Calculated properties

compound	space group	case	functional	N(E) within ~0.2 eV of E_F [states/eV per atom]
CaLaPd₄Ge₂ (calcium lanthanum palladium germanide)	P6̄m2	(112̄0) facet, film thickness 10.9 Å	r2SCAN+SOC	0.605